missing oxygen atom in an amorphous InGaZnO$_{4}$ network quenched at 270 K/ps (simulation cell of 168 atoms, sample ID 3) was studied in HSE06 (relaxed in HSE06) + transition-state theory with r²SCAN prefactors (remark: a learned potential made the glass; not checked against measurements; corrected for the glass's own relaxation), where its activation energy of the defect's diffusivity (charge +2, 100 to 400 °C) equals 1.33 eV and its log10 of the diffusivity's Arrhenius prefactor in cm²/s (charge +2, 100 to 400 °C) equals -1.9. an isolated neutral C–Cs atom pair (lowest electronic state found, relative to the separated-atom limit) was studied in scalar-relativistic r²SCAN (remark: not checked against measurements), where its interaction energy (0.45 Å apart) equals 945.2 eV, its interaction energy (0.5 Å apart) equals 705.9 eV, its interaction energy (0.6 Å apart) equals 407.6 eV, its interaction energy (0.7 Å apart) equals 249.4 eV, its interaction energy (0.8 Å apart) equals 160.6 eV and its interaction energy (0.9 Å apart) equals 106.1 eV. Bis(cyclopentadienyl)dimethylhafnium adsorbed on TiN(111), with a full layer of O in the places of the next N, and H on one O in three (0.93 nm² cell) was studied in r²SCAN+rVV10 (remark: not checked against measurements), where its molecular adsorption energy (negative if bound) equals -1.02 eV. Within PBE0-D3(BJ)//ωB97X-D3(BJ), the reactant complex of the gas-phase protolysis AlCl3 + CH3CH(CH3)OH → Al(CH3CH(CH3)O)Cl2 + HCl (singlet) (remark: not checked against measurements) is found to have an enthalpy at 298 K relative to the separated reactants of -141.7 kJ/mol.